First-principles data

Q: What does DD-PBE0 give for O vacancy in low-density a-InGaZnO4 (density 4.75 g/cm³) (168-atom supercell, sample 6, EF at the CBM, referenced to ½O2) (remark: a learned potential made the glass; not checked against measurements)?
A: The ΔEf(min) + ΔEm(long-range) for charge state +2 is 5.89 eV.